{"compound": "an isolated pair of neutral Zn and Ru atoms", "system": "lowest electronic state found, relative to the separate atoms", "method": "scalar-relativistic Hartree-Fock", "remark": "not checked against measurements", "interaction energy (1.3 Å apart) [eV]": 39.25, "interaction energy (1.4 Å apart) [eV]": 26.62, "interaction energy (1.5 Å apart) [eV]": 17.82, "interaction energy (1.6 Å apart) [eV]": 12.09, "interaction energy (1.8 Å apart) [eV]": 5.544, "interaction energy (2 Å apart) [eV]": 2.427}
{"compound": "dissociative ionization of gas-phase InH2F by electron impact to give InH2⁺ + F + 2e⁻", "method": "r2SCAN-D4//ωB97X-D3(BJ)", "remark": "not checked against measurements", "thermochemical threshold energy at 0 K [eV]": 11.85}
{"compound": "sapphire (Al2O3)", "system": "substitutional Ga impurity at the Al site (Ga_Al), net spin 1 μB at charge -1 and 0 μB at charge -2", "method": "DFT-HSE06", "remark": "one charge is never the lowest (negative U); such values missed their lab check", "emission width at 0 K (hole capture at charge -2) [eV]": 0.70}
{"compound": "Al in place of Hf paired with a vacancy of O at the 180° domain wall on (010) in polar orthorhombic (Pca21) HfO2", "system": "with the tetragonal pattern kept and the polar layers in register, charge +1, defect at (0, 0, 0) and (-0.25, -0.25, 0.25) of the non-polar parent's cell, 3-fold O site, one defect per 53 Å² of wall", "method": "r2SCAN+rVV10", "remark": "not checked against measurements; the wall slides freely from some places; the wall is held partway through a step, so it depends on the defects' spacing; uncorrected for its images' field, which can attract the wall", "binding energy to the wall (positive if they attract) [eV]": 1.248}